Simulation summary

According to optB88-vdW//r2SCAN+rVV10, an inhibitor layer of butylphosphonic acid (bound by BuPO3H2 → PC4H10O3* + ½ H2) on bare W(110) (1.48 nm² cell) (remark: r2SCAN+rVV10 missed its lab check on layers' densities and losses) has a reaction energy per newly adsorbed molecule as the surface density rises from 4 to 4.7 molecules/nm² of -2.57 eV.